Computed values

At the PBEsol on HSE06 geometries level, a F–La defect pair (F_{O}–La_{Zr}) in ordered Hf0.5Zr0.5O2 (Pc) (polar orthorhombic phase, Hf and Zr in alternate (001) planes, charge -1, spin 1/2, on the O site with 1 Hf and 2 Zr at a mean 2.11 Å, about C1 symmetry) (remark: this charge is never the stable one) shows a spin population summed over all F atoms of 0.02 electrons, a spin population summed over all Hf atoms of 0.13 electrons, a spin population summed over all La atoms of 0.00 electrons, a spin population summed over all O atoms of 0.30 electrons and a spin population summed over all Zr atoms of 0.55 electrons.